Formula  Symmetry  Case  Functional  Remark  ΔE$_{rel}$ at q = +1, initial geometry q = 0 [eV]  Huang–Rhys factor in charge state +1, starting from the geometry of charge state 0
monoclinic HfO2  P21/c  B on Hf's site, net spin 2 μB at charge +1 and 1 μB at charge 0  HSE06  it has rearranged away from the named sites; the same atoms are lower as another defect; from an extrapolated curve; such values missed their lab check  1.14  37